Formula, System, Theory, Remark, Result
"t-HfO2 (100) slab in vacuum (P42/nmc, 8 cation layers)", "indexed on a 3.6 × 3.6 × 5.2 Å cell, with 3 NH3 taken up on each face per 37 Å² cell", one-shot HSE06 on r2SCAN+rVV10 orbitals and geometries, "not checked against measurements; rough, as the bare film leaves this phase", E_ads per NH3 on the clean slab (negative if exothermic) -0.639 eV
a free-standing (112) film of 8 cation layers cut from tetragonal (P42/nmc) Hf0.5Zr0.5O2, "indexed on a 3.6 × 3.6 × 5.2 Å cell, Hf and Zr in alternate planes, with 3 × (O replaced by NH) on each face per 37 Å² cell", HSE06 on r2SCAN+rVV10 geometries, "not checked against measurements; rough, as the bare film leaves this phase", "substitution energy relative to the clean slab, per O replaced by NH, with NH3 as reactant and H2O as by-product (negative if exothermic) 0.952 eV"
a free-standing (111) film of 5 cation layers cut from polar orthorhombic (Pca21) ZrO2, "polar axis c, with 6 H2O taken up on each face per 46 Å² cell", one-shot HSE06 on r2SCAN+rVV10 orbitals and geometries, the same calculation in r2SCAN+rVV10 missed its lab check; includes the effect of the field from its faces' net charge, E_ads per H2O on the clean slab (negative if exothermic) -0.803 eV